{"compound": "In4Ga2PAs5", "space_group": "Pmm2, #25", "system": "neutral As vacancy (site 4 of 5), 24-atom cell, chemical potentials of the pure elements", "method": "r2SCAN+rVV10", "E_f [eV]": 2.5}
{"compound": "CdAl2S3Se", "space_group": "P1, #1", "system": "neutral S-on-Se antisite defect, 35-atom cell, chemical potentials of the pure elements", "method": "r2SCAN+rVV10", "E_f [eV]": -0.5}
{"compound": "ordered PtSSe0.8Te0.2", "space_group": "P3m1, #156", "method": "GFN1-xTB (tight binding)", "electronic density of states near the Fermi level (within about 0.4 eV) [states/eV per atom]": 0.274}
{"compound": "Ta3Nb2Ge", "space_group": "Cmmm, #65", "method": "rev-vdW-DF2", "electronic density of states near the Fermi level (within about 0.4 eV) [states/eV per atom]": 0.787}
{"compound": "Mg2Cd3ZnTe6", "space_group": "P-4m2, #115", "method": "DD-RSH-CAM", "computed largest spacing between adjacent energy levels near the Fermi level [eV]": 2.464, "computed ε(lowest unoccupied) − ε(highest occupied) [eV]": 2.464}
{"compound": "BaSnF6", "space_group": "Fm-3m, #225", "method": "HSE06+SOC", "computed largest spacing between adjacent energy levels near the Fermi level [eV]": 8.117, "computed ε(lowest unoccupied) − ε(highest occupied) [eV]": 8.117}
{"compound": "WMoAl2", "space_group": "P4mm", "system": "neutral Mo vacancy, 32-atom cell, from the pure elements", "method": "r2SCAN+SOC", "E_f [eV]": 3.2}
{"compound": "Ir6Pt4NiPd", "space_group": "P-1, #2", "method": "HSE06 hybrid DFT", "electronic density of states near the Fermi level (within about 0.4 eV) [states/eV per atom]": 0.847, "mixing energy relative to Ir3Pt2Ni and Ir3Pt2Pd in the C2/m structure [meV/atom]": 1.929}
{"compound": "Cu2SiO3", "space_group": "Cmc21, #36", "system": "Ga-for-Si substitution, 1 in every 6 substituted", "method": "DFT-LDA", "remark": "doubtful: it includes the strain energy of another functional's geometry", "energy of substitution [eV]": 3.5}
{"compound": "Mg2Pd3Sb", "system": "(11-20)-oriented film, slab thickness of about 9 Å, indexed in the ordered cell, Mg atoms nearest the surface replaced with Ca", "method": "r2SCAN meta-GGA", "electronic density of states near the Fermi level (within about 0.2 eV) [states/eV per atom]": 0.413}
{"compound": "Ti3Al", "space_group": "I4/mmm, #139", "system": "Pb-for-Al substitution, 1 in every 9 substituted", "method": "r2SCAN meta-GGA", "energy of substitution [eV]": 0.6}
{"compound": "Pd4Si", "space_group": "P4/nbm, #125", "system": "(101)-oriented surface, film 9.1 angstroms in thickness", "method": "GGA-PBEsol", "electronic density of states near the Fermi level (within about 0.2 eV) [states/eV per atom]": 0.446}